First-principles data

Formula; Case; Functional; Remark; Result
ligand dissociation (Al(CH3CH(CH2)CH3)3Cl* → Al(CH3CH(CH2)CH3)2Cl* + CH3CH(CH2)CH3*) on the Al/Ru termination of RuAl(110); -; rev-vdW-DF2; this method puts whole depositions too far uphill; reaction energy with each species adsorbed separately -1.44 eV
elementary step CH3C(O)CHC(CH2)O* + O* → CH2C(O)CHC(CH2)O* + OH* on Ir(100); -; rev-vdW-DF2; not checked against measurements; reaction energy with each species adsorbed separately -0.51 eV
AlCl3F* dissociation to AlCl2F* + Cl* on the (110) face of Al-terminated D0₂₃ (ZrAl3-type) ZrAl3; -; RPBE//rev-vdW-DF2; this method puts whole depositions too far uphill; reaction energy with each species adsorbed separately -0.59 eV
CHOH_ads → HCO_ads + H_ads on aluminum-terminated Ni2Al3(10-11); -; optB88-vdW//rev-vdW-DF2; not checked against measurements; reaction energy with each species adsorbed separately -1.65 eV
reaction Rh(chd)* → Rh* + chd* on Rh(100); chd: 1,3-cyclohexadiene; r²SCAN+rVV10//rev-vdW-DF2; this method puts whole depositions too far uphill; reaction energy with each species adsorbed separately -0.12 eV
reaction Cu(acac)* → Cu* + acac* on Al/Cu-terminated η2-CuAl(001) (axes b < c < a); acac: acetylacetonate; optB88-vdW//rev-vdW-DF2; this method puts whole depositions too far uphill; reaction energy with each species adsorbed separately 0.07 eV
Ge(110), with one H on each top Ge atom; etch step (*Ge)(*GeH)2GeH + Br2(g) → (*GeH)2GeHBr + *GeBr (Br2 breaking the Ge-Ge back bond), 1.36 nm² cell; HSE06-D3(BJ)//r²SCAN+rVV10; not checked against measurements; ΔE (separated reactants → product) -1.64 eV
amorphous SiO2 with 4.1 OH per nm²; "reaction O-H* + O-Sb(OEt)2* → (O)2Sb(OEt)* + EtOH (later ligand exchange; following O-H* + Sb(OEt)3 → O-Sb(OEt)2* + EtOH; the grafted Sb is bonded to one O of the surface), 1.45 nm² cell"; ωB97M-V//r²SCAN+rVV10 with a CCSD(T) cluster correction; "not checked against measurements; one patch of a glass that a learned potential made"; "overall reaction energy, products separated 0.81 eV; energy change of reaction up to the adsorbed products 0.70 eV; desorption energy of the gas-phase product 0.11 eV"
reaction Ru(dmpd)2* + O* → Ru(dmpd)* + CH3C(CH2)CHC(CH3)CH2O* on Ru(10-11); dmpd: 2,4-dimethylpentadienyl; optB88-vdW//rev-vdW-DF2; this method puts whole depositions too far uphill; reaction energy with each species adsorbed separately -2.50 eV
the reaction Ni(tmeda)Cl2* + AlH(CH3)2* → Ni(tmeda)Cl* + AlH(CH3)2Cl* on Al-terminated NiAl(100); tmeda: tetramethylethylenediamine; r²SCAN+rVV10//rev-vdW-DF2; "this method puts whole depositions too far uphill; a bond is so stretched that an adsorbate may be little more than its pieces"; reaction energy with each species adsorbed separately -0.03 eV
reaction HfCpCl2* → HfCpCl* + Cl* on Hf/N-terminated HfN(100); -; rev-vdW-DF2; this method puts whole depositions too far uphill; reaction energy with each species adsorbed separately 0.04 eV